First-principles data

crystal, space group, case, method, bulk modulus K [GPa], lab value
Al3Pd2Y, P6/mmm, -, PBEsol+D3(BJ)-ATM, 133, -
BiIn2Ni3, P6_3/mmc, -, MACE-MPA-0 (machine-learned potential), 90, -
V2TiC2, Immm, -, HSE06, 225, -
Bi2SnZr6, P-62m, -, r²SCAN, 108, -
chalcopyrite copper aluminum diselenide, -, -, SevenNet-0 (machine-learned potential), 64, bulk modulus 84 GPa (chalcopyrite)
Ni8As2P, C2/m, -, PBEsol, 203, -
GaTiH6, R-3m, -, LDA, 120, -
Ag3RhSr4, R-3m, at the lattice parameters of Ca4RhAg3, PET-MAD-S 1.6 (machine-learned potential), 70, -
K3Cs3P2, R-3m, -, MACE-MPA-0 (machine-learned potential), 8, -
PtCo5TaTi, Pmm2, -, EAM (force field), 196, -
CdMg2S2Te, Cmc2_1, -, PET-OMat-S (machine-learned potential), 47, -
AlB4Sb3As2, R3m, -, PET-MAD-S 1.6 (machine-learned potential), 92, -
Mg2SiSe4, Fd-3m, -, PET-OMat-S (machine-learned potential), 59, -
In4AuPd2, C2/m, -, r²SCAN, 89, -
RhCo3Ni2Ga6, I4/mmm, -, PBEsol, 188, -
Ca2Sr2Sb2Se, I4/mmm, -, MACE-MPA-0 (machine-learned potential), 32, -
Cu3Ru2Y, P6/mmm, -, PET-OMat-S (machine-learned potential), 137, -
Gd3ZnO, R-3m, -, SevenNet-0 (machine-learned potential), 89, -
WSnY4S2, P2/m, -, HSE06, 81, -
HfNb2Pb3O9, P-3m1, -, MACE-MPA-0 (machine-learned potential), 157, -
Pt7Co, Fm-3m, -, EAM (force field), 290, -
GaReMoC, P-3m1, -, HSE06, 203, -
C2H14F4O5SeZr, P-1, -, rVV10, 23, -
Pt3Pb7, Im-3m, -, MACE-MPA-0 (machine-learned potential), 64, -
Cs2TeCl4I2, I4/m, -, PET-OMat-S (machine-learned potential), 4, -
V6TeSe, P3, -, MACE-MPA-0 (machine-learned potential), 135, -
Cd2SiO4, Pbam, -, SevenNet-l3i5 (machine-learned potential), 174, "Cd2SiO4 (thenardite structure, Fddd): bulk modulus 119.5 GPa (high-pressure structure refinement)"
Al2SrRa2As4, C2/m, -, PET-MAD-S 1.6 (machine-learned potential), 37, -
Sr2PI, R-3m, -, PET-OMat-S (machine-learned potential), 27, -
In8AuAg, C222, -, MACE-MPA-0 (machine-learned potential), 40, -
NbSiC2, P3m1, -, PET-OMat-S (machine-learned potential), 187, -
Ni5Ti, Cmmm, -, MEAM (force field), 164, -